Al<sub>4</sub>Ni<sub>3</sub>Co in P4/mmm, tetragonal was studied in PBEsol+DMFT, where its largest screened d-shell local moment in the paramagnetic phase equals 0.331 μ_B and its max. d-shell μ<sub>inst</sub> equals 1.324 μ_B.